DFT results

Crystal & Symmetry & Method & Remark & Result & experiment \\
\hline
pyrochlore neodymium zirconate & - & rVV10 & without LO-TO splitting & top zone-centre optical mode 724 cm^-1 & - \\
rock-salt cesium fluoride & Fm-3m, cubic & optB88-vdW & - & calculated band gap 5.45 eV & band gap = 9.8 eV (NaCl structure) \\